Sc3ZrO (Cm), compare: mixture | RPBE against the same mixture relaxed again | energy in RPBE above the mixture of its competing phases 48 meV per atom
CaFe3Al9 (No. 12), compare: mixture | RPBE against the same mixture relaxed again | energy in RPBE above the mixture of its competing phases 18 meV per atom
Zr2AlC MAX phase, compare: mixture | RPBE against the same mixture relaxed again | energy in RPBE above the mixture of its competing phases 15 meV per atom
CoHf2N2 (No. 139), compare: mixture | RPBE against the same mixture relaxed again | energy in RPBE above the mixture of its competing phases -21 meV per atom
YNiGe3 (No. 65), compare: mixture | RPBE against the same mixture relaxed again | energy in RPBE above the mixture of its competing phases -9 meV per atom
ScHfGe4 (No. 38), compare: mixture | RPBE against the same mixture relaxed again | energy in RPBE above the mixture of its competing phases -15 meV per atom
Sc4Bi3Se (No. 65), compare: mixture | RPBE against the same mixture relaxed again | energy in RPBE above the mixture of its competing phases 35 meV per atom